Simulation summary

The reaction O-H* + Hf(MeCp)2Me(OMe) → O-Hf(MeCp)2(OMe)* + CH4 (Hf(MeCp)2Me(OMe) = methoxo(methyl)bis(methylcyclopentadienyl)hafnium) at a full inhibitor layer of acetic acid (bound by AcOH + OH* → C2H3O2* + H2O; 6.7 per nm²), less one molecule per cell, on amorphous HfO2 with 6.7 OH per nm² (1.19 nm² cell, gas at 10 Pa) was studied in transition-state theory on optB88-vdW//r2SCAN+rVV10 (remark: not checked against measurements; a lower path may exist; a spectator ligand has slipped on or left its metal; a surface atom is drawn up, over an unknown barrier; an unconfirmed saddle; one patch of a glass that a learned potential made; with estimated vibrations), where its log10 of net reaction events per site per second at 150 °C, disregarding competing reactions equals -13.2, its log10 of net reaction events per site per second at 250 °C, disregarding competing reactions equals -11.6 and its log10 of net reaction events per site per second at 350 °C, disregarding competing reactions equals -10.5.